Calculated properties

formula	space group	system	method	IP [eV]
triclinic TaTe4I	P-1	isolated sheet, number of layers: 2	rVV10	5.20